First-principles data

SnPbZrTiO6 in Pmm2 by DFT-PBEsol -> mean atomic volume 13.5 Å3/atom
2H-tungsten diselenide in P63/mmc, biaxial ε_∥ = +2.4%, (0001) plane by r²SCAN+rVV10 -> elastic strain energy 16.98 meV per atom, mean biaxial stress (tension positive) 5.338 GPa
InGaO3 in R3c, 100% unlike-species pairs, R3 ordering by DFT-PBE -> total-energy difference E − E(ordered R-3) 3.631 meV per atom
hcp palladium in P63/mmc by EAM (force field) (remark: without LO-TO splitting) -> top zone-centre optical mode 205 cm⁻¹